Computed values

Task: estimate the DFT-r2SCAN result for Sc2Pd7Au3 (Fmmm, no. 69).
Answer: mean atoms-in-molecules (AIM) basin volume for Sc 10.0 Å^3, mean atoms-in-molecules (AIM) basin volume for Pd 16.9 Å^3 and mean atoms-in-molecules (AIM) basin volume for Au 18.6 Å^3

Q: What does DFT-r2SCAN give for Y2CuGa2 (P4/mbm, no. 127)?
A: The mean atoms-in-molecules (AIM) basin volume for Y is 17.1 Å^3, the mean atoms-in-molecules (AIM) basin volume for Cu is 22.4 Å^3 and the mean atoms-in-molecules (AIM) basin volume for Ga is 24.0 Å^3.

Task: estimate the DFT-r2SCAN result for Y12Co6Pd (Im-3).
Answer: mean atoms-in-molecules (AIM) basin volume for Y 19.9 Å^3, mean atoms-in-molecules (AIM) basin volume for Co 25.3 Å^3 and mean atoms-in-molecules (AIM) basin volume for Pd 41.4 Å^3

Q: What does DFT-r2SCAN give for La2Pd5Zn4 (Fmmm)?
A: The mean atoms-in-molecules (AIM) basin volume for La is 22.7 Å^3, the mean atoms-in-molecules (AIM) basin volume for Pd is 20.8 Å^3 and the mean atoms-in-molecules (AIM) basin volume for Zn is 14.8 Å^3.

Q: What does DFT-r2SCAN give for Sc6PtCu2 (Immm)?
A: The mean atoms-in-molecules (AIM) basin volume for Sc is 14.9 Å^3, the mean atoms-in-molecules (AIM) basin volume for Pt is 38.3 Å^3 and the mean atoms-in-molecules (AIM) basin volume for Cu is 24.6 Å^3.

Task: estimate the DFT-r2SCAN result for CaYGa (P63/mmc, no. 194).
Answer: mean atoms-in-molecules (AIM) basin volume for Ca 15.7 Å^3, mean atoms-in-molecules (AIM) basin volume for Y 20.2 Å^3 and mean atoms-in-molecules (AIM) basin volume for Ga 42.2 Å^3

Task: estimate the r²SCAN+rVV10 result for Cs3Gd2Br9 (R-3c, no. 167).
Answer: mean atoms-in-molecules (AIM) basin volume for Cs 39.4 Å^3, mean atoms-in-molecules (AIM) basin volume for Gd 17.1 Å^3 and mean atoms-in-molecules (AIM) basin volume for Br 39.8 Å^3

Q: What does r²SCAN+rVV10 give for CaP15 (P-1, no. 2)?
A: The mean atoms-in-molecules (AIM) basin volume for Ca is 14.6 Å^3 and the mean atoms-in-molecules (AIM) basin volume for P is 20.9 Å^3.

Task: estimate the DFT-r2SCAN result for Na3Sc2InSe6 (C2/m, no. 12).
Answer: mean atoms-in-molecules (AIM) basin volume for Na 9.5 Å^3, mean atoms-in-molecules (AIM) basin volume for Sc 10.9 Å^3, mean atoms-in-molecules (AIM) basin volume for In 16.5 Å^3 and mean atoms-in-molecules (AIM) basin volume for Se 35.7 Å^3

Q: What does DFT-r2SCAN give for MgMn2Pt3 (P4/mmm, no. 123)?
A: The mean atoms-in-molecules (AIM) basin volume for Mg is 5.1 Å^3, the mean atoms-in-molecules (AIM) basin volume for Mn is 10.2 Å^3 and the mean atoms-in-molecules (AIM) basin volume for Pt is 21.4 Å^3.

Q: What does DFT-r2SCAN give for ordered CaHf0.5Zr0.5P2 (P2/m, no. 10)?
A: The mean atoms-in-molecules (AIM) basin volume for Ca is 13.2 Å^3, the mean atoms-in-molecules (AIM) basin volume for Hf is 13.5 Å^3, the mean atoms-in-molecules (AIM) basin volume for Zr is 13.6 Å^3 and the mean atoms-in-molecules (AIM) basin volume for P is 28.9 Å^3.

Q: What does r²SCAN+rVV10 give for C16H34Cu2N8O2PtS4 (P-1)?
A: The mean atoms-in-molecules (AIM) basin volume for S is 26.4 Å^3.

Task: estimate the DFT-r2SCAN result for BaMg2NiGa (P4/mmm, no. 123).
Answer: mean atoms-in-molecules (AIM) basin volume for Ba 30.4 Å^3, mean atoms-in-molecules (AIM) basin volume for Mg 11.2 Å^3, mean atoms-in-molecules (AIM) basin volume for Ni 37.5 Å^3 and mean atoms-in-molecules (AIM) basin volume for Ga 27.5 Å^3

Task: estimate the r²SCAN+U result for Na2Ni(SeO3)2 (P-3).
Answer: mean atoms-in-molecules (AIM) basin volume for Na 9.2 Å^3, mean atoms-in-molecules (AIM) basin volume for Ni 9.3 Å^3, mean atoms-in-molecules (AIM) basin volume for Se 12.6 Å^3 and mean atoms-in-molecules (AIM) basin volume for O 15.6 Å^3

Task: estimate the DFT-r2SCAN result for SrB2O4 (Cccm, no. 66).
Answer: mean atoms-in-molecules (AIM) basin volume for Sr 17.2 Å^3, mean atoms-in-molecules (AIM) basin volume for B 1.2 Å^3 and mean atoms-in-molecules (AIM) basin volume for O 13.9 Å^3

Task: estimate the DFT-r2SCAN result for Y3Cu2Au4 (C2/m, no. 12).
Answer: mean atoms-in-molecules (AIM) basin volume for Y 15.3 Å^3, mean atoms-in-molecules (AIM) basin volume for Cu 16.7 Å^3 and mean atoms-in-molecules (AIM) basin volume for Au 26.3 Å^3

Task: estimate the r²SCAN+rVV10 result for K3AsS3 (P213, no. 198).
Answer: mean atoms-in-molecules (AIM) basin volume for K 21.7 Å^3, mean atoms-in-molecules (AIM) basin volume for As 25.6 Å^3 and mean atoms-in-molecules (AIM) basin volume for S 36.7 Å^3

Q: What does DFT-r2SCAN give for Sc8P3OS4 (R-3m, no. 166)?
A: The mean atoms-in-molecules (AIM) basin volume for Sc is 10.6 Å^3, the mean atoms-in-molecules (AIM) basin volume for P is 25.7 Å^3, the mean atoms-in-molecules (AIM) basin volume for O is 15.9 Å^3 and the mean atoms-in-molecules (AIM) basin volume for S is 24.9 Å^3.

Q: What does DFT-r2SCAN give for Ca2Ir4Ge3As (P-4m2, no. 115)?
A: The mean atoms-in-molecules (AIM) basin volume for Ca is 13.1 Å^3, the mean atoms-in-molecules (AIM) basin volume for Ir is 22.9 Å^3, the mean atoms-in-molecules (AIM) basin volume for Ge is 15.2 Å^3 and the mean atoms-in-molecules (AIM) basin volume for As is 16.8 Å^3.

Q: What does DFT-r2SCAN give for Y2AgC (P21/m, no. 11)?
A: The mean atoms-in-molecules (AIM) basin volume for Y is 15.9 Å^3, the mean atoms-in-molecules (AIM) basin volume for Ag is 32.2 Å^3 and the mean atoms-in-molecules (AIM) basin volume for C is 20.6 Å^3.

Q: What does DFT-r2SCAN give for KOs(PO4)2 (R-3, no. 148)?
A: The mean atoms-in-molecules (AIM) basin volume for K is 22.1 Å^3, the mean atoms-in-molecules (AIM) basin volume for Os is 10.5 Å^3, the mean atoms-in-molecules (AIM) basin volume for P is 2.9 Å^3 and the mean atoms-in-molecules (AIM) basin volume for O is 15.7 Å^3.

Task: estimate the DFT-r2SCAN result for La2Sc4Sn3O2 (I4/mmm, no. 139).
Answer: mean atoms-in-molecules (AIM) basin volume for La 25.4 Å^3, mean atoms-in-molecules (AIM) basin volume for Sc 11.8 Å^3, mean atoms-in-molecules (AIM) basin volume for Sn 40.1 Å^3 and mean atoms-in-molecules (AIM) basin volume for O 14.7 Å^3

Task: estimate the DFT-r2SCAN result for Zr4ZnGaN2 (P-6m2).
Answer: mean atoms-in-molecules (AIM) basin volume for Zr 14.3 Å^3, mean atoms-in-molecules (AIM) basin volume for Zn 23.4 Å^3, mean atoms-in-molecules (AIM) basin volume for Ga 23.8 Å^3 and mean atoms-in-molecules (AIM) basin volume for N 12.4 Å^3

Q: What does r²SCAN+rVV10 give for Na2BaH4 (Cmcm)?
A: The mean atoms-in-molecules (AIM) basin volume for Na is 10.0 Å^3, the mean atoms-in-molecules (AIM) basin volume for Ba is 27.9 Å^3 and the mean atoms-in-molecules (AIM) basin volume for H is 16.6 Å^3.

Task: estimate the r²SCAN+rVV10 result for NpS2Br2 (C2/m, no. 12).
Answer: mean atoms-in-molecules (AIM) basin volume for Np 18.8 Å^3, mean atoms-in-molecules (AIM) basin volume for S 27.8 Å^3 and mean atoms-in-molecules (AIM) basin volume for Br 35.3 Å^3

Q: What does r²SCAN+U give for CsCeIn2Br6 (R3, no. 146)?
A: The mean atoms-in-molecules (AIM) basin volume for Cs is 40.3 Å^3, the mean atoms-in-molecules (AIM) basin volume for Ce is 21.6 Å^3, the mean atoms-in-molecules (AIM) basin volume for In is 33.5 Å^3 and the mean atoms-in-molecules (AIM) basin volume for Br is 43.9 Å^3.

Task: estimate the DFT-r2SCAN result for Mg2In3Ga4 (P-1, no. 2).
Answer: mean atoms-in-molecules (AIM) basin volume for Mg 7.5 Å^3, mean atoms-in-molecules (AIM) basin volume for In 27.3 Å^3 and mean atoms-in-molecules (AIM) basin volume for Ga 24.3 Å^3

Task: estimate the DFT-r2SCAN result for Fe2AlGe (P4/mmm, no. 123).
Answer: mean atoms-in-molecules (AIM) basin volume for Fe 14.3 Å^3, mean atoms-in-molecules (AIM) basin volume for Al 6.7 Å^3 and mean atoms-in-molecules (AIM) basin volume for Ge 13.8 Å^3

Task: estimate the r²SCAN+rVV10 result for Sr2ScGaTe5 (Cmc21, no. 36).
Answer: mean atoms-in-molecules (AIM) basin volume for Sr 20.5 Å^3, mean atoms-in-molecules (AIM) basin volume for Sc 12.1 Å^3, mean atoms-in-molecules (AIM) basin volume for Ga 17.3 Å^3 and mean atoms-in-molecules (AIM) basin volume for Te 43.2 Å^3

Task: estimate the DFT-r2SCAN result for Y4Au3Al (Pmm2, no. 25).
Answer: mean atoms-in-molecules (AIM) basin volume for Y 16.8 Å^3, mean atoms-in-molecules (AIM) basin volume for Au 32.7 Å^3 and mean atoms-in-molecules (AIM) basin volume for Al 27.6 Å^3

Q: What does DFT-r2SCAN give for LiNi4Al3 (P4/mmm, no. 123)?
A: The mean atoms-in-molecules (AIM) basin volume for Li is 2.9 Å^3, the mean atoms-in-molecules (AIM) basin volume for Ni is 18.0 Å^3 and the mean atoms-in-molecules (AIM) basin volume for Al is 5.7 Å^3.

Task: estimate the DFT-r2SCAN result for Ni2AlSi (P21, no. 4).
Answer: mean atoms-in-molecules (AIM) basin volume for Ni 14.1 Å^3, mean atoms-in-molecules (AIM) basin volume for Al 5.1 Å^3 and mean atoms-in-molecules (AIM) basin volume for Si 12.6 Å^3